Task: estimate the rVV10 result for SiS2F5 (C2/m).
Answer: volume per atom 14.7 Å³ per atom